DFT results

compound  space group  system  functional  remark  result
clean W(110) surface after uptake of 21.2 H atoms/nm²  -  removal of one surface atom as W(g), surface area of 0.85 nm² per cell  r2SCAN+rVV10  not checked against measurements; an upper bound  energy cost of removal at the easiest site found, with any ligands abstracted from the surface 9.08 eV
amorphous In-Zn oxide (In:Zn = 1:3)  -  O atom (bonded to 2 In and 2 Zn; 3.36 Å from the defect) at an O vacancy (charge +2; the missing O was bonded to 2 In and 2 Zn; nearest metals In at 1.6 Å, Zn at 2.8 Å, In at 2.8 Å, Zn at 3.2 Å and Zn at 3.2 Å)  HSE06 on r2SCAN geometries  such values missed their lab check; a learned potential made the glass; includes a lasting rearrangement of the glass  ¹⁷O quadrupole coupling C_Q (eQV_zz/h) -2.52 MHz
HfO₂/SiO₂ on strained Si₀.₇₅Ge₀.₂₅(001) lattice-matched in plane to Si  -  O atom (bonded to 3 Hf at 1.95 to 2.23 Å; 0.1 Å into the amorphous SiO2 from the SiO2/HfO2 interface nearest the channel's lower face) in a stack  r2SCAN ΔSCF on HSE06 geometries  atoms' shifts narrowly missed their lab check; one small model of the interface; the alloy is an ordered stand-in; a final state kept from drawing electrons into an empty level  O 1s CLS (ref. mean BE inside a-SiO₂ on the upper channel surface) -1.11 eV
an isolated pair of neutral Na and Si atoms  -  lowest electronic state found, relative to the separate atoms  scalar-relativistic r2SCAN  not checked against measurements  interaction energy at a separation of 2.4 Å -1.367 eV
product complex of the gas-phase protolysis Cu(iPr-amd) + CH3OH → Cu(CH3O) + HiPr-amd  -  singlet; HiPr-amd: N,N'-diisopropylacetamidine, iPr-amd: N,N'-diisopropylacetamidinate  ωB97M-V//ωB97X-D3(BJ)  not checked against measurements  298 K enthalpy referenced to the isolated reactants -134.8 kJ mol⁻¹
an isolated pair of neutral Ne and Mg atoms  -  lowest electronic state found, relative to the separate atoms  scalar-relativistic r2SCAN  not checked against measurements  interaction energy at a separation of 1.4 Å 4.919 eV; interaction energy at a separation of 1.5 Å 3.272 eV; interaction energy at a separation of 1.6 Å 2.261 eV; interaction energy at a separation of 1.8 Å 1.216 eV; interaction energy at a separation of 2 Å 0.742 eV; interaction energy at a separation of 2.2 Å 0.483 eV
methyl-terminated OSG (SiCOH) with Me/Si ≈ 0.67 (Si₂₇C₁₈O₄₅H₅₄ cell)  -  reaction Si-O + H2S → Si-SH + H-O of one molecule with one Si-O bond, one representative site, d(Si–O) = 1.62 Å, ∠Si–O–Si = 150°, attacked Si bound to 3 O + 1 C, leaving O to 2 Si  rev-vdW-DF2 on r2SCAN+rVV10 geometries  not checked against measurements; the glass is a bond-switching model  pre-reaction complex (PRC) formation energy from the free gas molecule and the empty glass host -0.29 eV
amorphous InGaZnO₄ (a-InGaZnO₄)  -  In atom (with a share of the trapped electrons; neighbours O at 2.14, 2.16, 2.28 and 2.58 Å; nearest metal Zn at 2.55 Å; 3.28 Å from the defect) at interstitial H (charge -1; as a hydroxyl; nearest metals Zn at 2.5 Å, Ga at 2.6 Å, Ga at 2.6 Å, Zn at 2.7 Å and In at 3.0 Å)  LAK on r2SCAN geometries  such values missed their lab check, which had only other elements; a learned potential made the glass; it may ionize in a larger cell; metals trap two of the electrons, and in HSE06 such forms are almost never as stable as charge +1; includes a lasting rearrangement of the glass  ¹¹⁵In NMR quadrupolar coupling parameter C_Q -383 MHz; EFG asymmetry parameter η 0.59
gas-phase reaction HCl + Si(OH)3(Si(OH)3) → SiH(OH)3 + SiCl(OH)3  -  second reactant: a molecular model of an oxygen vacancy, which is an Si-Si bond; surface modeled: silica  transition-state theory with Eckart tunneling on ωB97M-V//ωB97X-D3(BJ)  not checked against measurements  log10 of the high-pressure-limit rate constant (cm³ molecule⁻¹ s⁻¹) at 100 °C -25.6; log10 of the high-pressure-limit rate constant (cm³ molecule⁻¹ s⁻¹) at 200 °C -23.1; log10 of the high-pressure-limit rate constant (cm³ molecule⁻¹ s⁻¹) at 300 °C -21.4; log10 of the high-pressure-limit rate constant (cm³ molecule⁻¹ s⁻¹) at 400 °C -20.2
2H-moly disulfide  P6₃/mmc, hexagonal  Coᵢ  HSE06  -  shortest Co–S separation, defect charge +1 2.15 Å; shortest Co–S separation, defect charge 0 2.13 Å; shortest Co–S separation, defect charge -1 2.09 Å
wurtzite Al₀.₆₇Sc₀.₃₃N doped with 8.33% B on the cation sites  -  fully relaxed, one Al₂₈Sc₁₆B₄N₄₈ SQS, lowest unconstrained polarization switching pathway found for 48 f.u.  r2SCAN+rVV10  -  V_TS per cation 22.68 Å^3; transition-state c/a ratio 1.531; theoretical electronic band gap (at the transition state) 2.83 eV
amorphous MoO₃ slab with a surface OH density of 4.1 per nm², modeling the native oxide on molybdenum  -  reaction O-H* + MoCl5 → O-MoCl4* + HCl at a full inhibitor layer of aniline (bound by aniline + OH* → C6H6N* + H2O; 2.7 per nm²), less one molecule per cell,, 1.46 nm² slab cell, gas phase at 10 Pa  transition-state theory on HSE06-D3(BJ)//r2SCAN+rVV10  not checked against measurements; from a constrained structure, not a true saddle; one patch of a glass that a learned potential made; the constraint may raise the top; with estimated vibrations  Arrhenius activation energy of the reaction from the adsorbed state at 400 °C 0.89 eV; log10(k/s⁻¹) from the adsorbed state at 400 °C 6.5; base-10 logarithm of the reverse rate coefficient in s⁻¹ at 400 °C 9.0; log10 of the reactive sticking probability at 400 °C 0.0
bare Ru(0001) slab  -  reaction [C6H17N2Si]* + HfCp2Cl2 → Cl* + [C6H17N2Si]Hf(C5H5)2Cl* (HfCp2Cl2 = dichlorobis(cyclopentadienyl)hafnium) at a full inhibitor layer of bis(dimethylamino)dimethylsilane (bound by SiMe2(NMe2)2 → SiC6H17N2* + ½ H2; 1.9 per nm²), 1.57 nm² slab cell, gas phase at 10 Pa  transition-state theory on optB88-vdW//r2SCAN+rVV10  not checked against measurements; from a constrained structure, not a true saddle; the true top may be higher; with estimated vibrations  log10(k/s⁻¹) from the adsorbed state at 250 °C -4.9
gas-phase reaction SiCl3I → SiCl3 + I  -  -  ωB97M(2)//PBE0-D3(BJ)  -  bond dissociation enthalpy at 298 K 304.4 kJ mol⁻¹
pristine Ru(0001) compared to a-Al₂O₃ with a surface OH density of 7.2 per nm²  -  initial uptake of (ethylcyclopentadienyl)(pyrrolyl)ruthenium with no inhibitor, partial pressure of the precursor: 10 Pa  transition-state theory on optB88-vdW//r2SCAN+rVV10 (no better than guessing on published processes)  r2SCAN+rVV10 missed its lab check on sticking probabilities; first steps on ideal surfaces, not a film's selectivity; one patch of a glass that a learned potential made; the limits are for a further step that takes 1 s or no time; the slab has a lower form; this approach missed its lab check on selectivity; uptake on Al2O3 is rough; uptake on Ru(0001) may be too high  lower bound on the uptake rate on Ru(0001) relative to that on Al₂O₃ at 350 °C, as log10 0.0; maximum log10 ratio of uptake rates, Ru(0001) over Al₂O₃, at 350 °C (upper bound) 2.5
Y_Hf defect at the head-to-tail 90° (011) domain wall in Pca21 HfO₂  -  defect on the (0, 0, 0) site of the non-polar parent cell, charge state -1, twinned by (a,c,b) so that b and c interchange, 74 Å² of domain-wall area per defect  HSE06 on r2SCAN+rVV10 geometries  not checked against measurements; the periodic cell distorts the wall's potential step; uncorrected for its images' field, which can attract the wall  binding energy of the defect to the domain wall, positive for attraction 0.027 eV; magnitude of the defect energy difference between the two domains 0.002 eV
amorphous indium gallium zinc oxide with an atomic ratio of In:Ga:Zn = 10:1:1  -  O atom (bonded to 4 In; 2.99 Å from the defect) (the higher in shift of 2 such) at interstitial H (charge -1; as H on metal; nearest metals In at 1.8 Å, In at 2.1 Å, Ga at 2.9 Å, In at 3.6 Å and In at 3.7 Å)  r²SCAN  not checked against measurements; a learned potential made the glass; usually not the lowest form at this charge; without the cell's charged background, about 0.2 eV higher per unit of positive charge; with the core hole its sign may differ  O 1s binding energy shift in the initial-state approximation, relative to the O mean in the pristine film 0.40 eV; ΔE_B(O 1s, initial state) with respect to the same site in the defect-free cell -0.11 eV
CH₂CHO* → CH₂CO* + H* on Cu(111)  -  -  harmonic transition-state theory on optB88-vdW//rev-vdW-DF2  the same calculation in rev-vdW-DF2 missed its lab check on barriers  log10 of the forward rate coefficient in s⁻¹ at 200 °C 3.9; log10 of the forward rate coefficient in s⁻¹ at 300 °C 5.7; log10 of the forward rate coefficient in s⁻¹ at 400 °C 7.0; 300 °C reverse rate constant per site at unit coverages, log10(k/s⁻¹) 9.3
sapphire (aluminum(III) oxide)  -  P(O), net magnetization 0 μB (q = +5), 1 μB (q = +4)  HISS  it has rearranged away from the named sites; an unsure charge correction; this method missed its lab check  charge-state transition level (4+/5+) referenced to the VBM 2.74 eV; charge-state transition level (4+/5+) under the CBM 6.70 eV
isolated neutral Si–Bi atom pair  -  lowest state found, classical two-body scattering using the repulsive portion of V(R), COM collision energy  scalar-relativistic CCSD(T)  not checked against measurements  momentum-transfer cross section at 100 eV 4.38 Å²; momentum-transfer cross section at 300 eV 2.67 Å²; momentum-transfer cross section at 1000 eV 1.42 Å²
C₂H₆ adsorbate on a clean TiN(100) substrate  -  intact molecule, surface coverage 0.86 nm^-2  r2SCAN+rVV10  -  shortest interfacial H-Ti bond, adsorbate H to substrate Ti 2.47 Å; largest-magnitude change in C-H bond length on adsorption (signed) 0.007 Å; largest Δd(C-C) on adsorption -0.002 Å
gas-phase reaction Al(CH3CH(CH3)O)I2 → Al(CH3)I2 + CH3CHO  -  -  CCSD(T)//PBE0-D3(BJ)  not checked against measurements  reaction enthalpy Δ_rH at T = 298 K 166.8 kJ mol⁻¹
Si₂₈B₂₄N₅₄C₈H₁₀ model of amorphous SiBCN with 8 at.% hydrogen  -  reaction B-C + HF → B-F + H-C of one molecule with one B-C bond, one site chosen for a low TS energy: bond length 1.59 Å, B under attack bound to 2 N and 1 C, departing C bound to 3 B and 1 Si at 99°, 116° and 126° from the bond  r2SCAN on r2SCAN+rVV10 geometries  barely checked against measurements; the glass is a bond-switching model; this glass's gap and easiest reactions may be those of defects; probably about 0.2 eV too low, to judge by coupled cluster on molecules  energy of the transition state with respect to the separated reactants (free molecule and glass) 0.22 eV; activation energy relative to the molecule's lowest-energy state next to the bond 0.88 eV
the 180° domain wall on (11-20) in wurtzite Ga0.683Sc0.317N  -  the armchair inversion boundary, one random arrangement of 240 sites  r2SCAN on r2SCAN+rVV10 geometries  not checked against measurements  σ_DW 261 mJ/m²; mean domain-wall motion barrier (rigid planar wall, one step) 180 mJ/m²